cubic ThGa3 [Pm-3m] was studied in DFT (r2SCAN), where its E_form equals -0.5 eV per atom.
Within r2SCAN+rVV10, L21 Pd2ZrAl is found to have an E_form of -0.8 eV per atom.
rhombohedral Ta(TeO3)2Cl [R-3m] was studied in r2SCAN+rVV10, where its E_form equals -1.8 eV per atom.
Within r2SCAN+rVV10, cubic RbAu [Fm-3m] is found to have an E_form of -0.1 eV per atom.